With DFT-PBEsol, we obtain for the band of the C-C stretch of CH3 bonded to C (mixed with the N-C stretch of CH3 bonded to N; one mode per cell) at the reacting site after the step N-Hf(NH2)(NEtMe)2* + NH3 → N-Hf(NH2)2(NEtMe)* + HNEtMe (earlier: Hf(NEtMe)4 binds at N-H and loses NEtMe as HNEtMe, then NH3 replaces the grafted group's NEtMe with NH2, releasing HNEtMe) on β-Si3N4(0001) with 6.0 NH2 and 6.0 NH per nm² (1.5 nm² cell) (remark: the product may have lower forms) a mean bond distance of the stretching bonds of 1.515 angstrom.

Calculations on the band of the O-H stretch of hydrogen-bonded OH bonded to Hf and Si (one mode per cell) at the reacting site before the step O-HfCl3* + H2Se → O-HfCl2(SeH)* + HCl (earlier: HfCl4 binds at O-H and loses Cl as HCl) on hydroxylated (101) face of α-cristobalite SiO2 with 4.9 OH nm⁻² present as single silanols (A_cell = 1.6 nm²) with r2SCAN+rVV10 yield a mean bond distance of the stretching bonds of 0.978 angstrom, a Cartesian harmonic force constant k coupling the two atoms along their bond of 42.9 eV/Å² and a hydrogen-bonded H···O separation of 2.15 angstrom.

Calculations on the band of the Si-B stretch of BH2 bonded to Si (one mode per cell) at the reacting site after the step BH3(g) → BH2* + H* (at two neighbouring top atoms (bare Si and bare Si)) on otherwise H-terminated Si(111) (A_cell = 1.2 nm²) with r2SCAN+rVV10 (remark: the product may have lower forms) yield a mean bond distance of the stretching bonds of 1.975 angstrom and a Cartesian harmonic force constant k coupling the two atoms along their bond of 12.1 eV/Å².